| compound | space group | theory | g(E_F) [per eV per atom] |
|---|---|---|---|
| IrAg₂Zn₈ | Immm | r2SCAN | 0.25 |
| Sc₆MgZr₃ | P2₁/m | r2SCAN | 1.01 |
| VFeRuGe | F-43m | r2SCAN | 0.37 |
| Hf₂NbC₂ | C2/c | r2SCAN | 0.36 |
| VNi4Ge | C2/m | r2SCAN | 0.61 |
| Y3Zn3Si | Imm2 | r2SCAN | 0.70 |
| YPd₄P₂ | Cmmm | r2SCAN | 0.36 |
| Li₃Cu₂Ge₂ | R3̄m | r2SCAN | 0.23 |